interstitial H in amorphous In-Ti oxide (In:Ti = 5:1), 155-atom sample no. 5, Fermi level at the conduction band minimum, against ½H2 by HSE06 (relaxed in HSE06) (remark: a learned potential made the glass; the activation energy is too high, to judge by measurements on In-Ga-Zn oxides) => sum of the lowest formation energy and the long-range migration barrier, charge +1 0.29 eV
H interstitial in amorphous InGaZnO4 (cooling rate 3 K/ps), structure 6, 168 atoms per cell, EF = EC, μ = ½E(H2) by HSE06 (relaxed in HSE06) (remark: a learned potential made the glass; the activation energy is too high, to judge by measurements) => sum of the lowest formation energy and the long-range migration barrier, charge +1 0.09 eV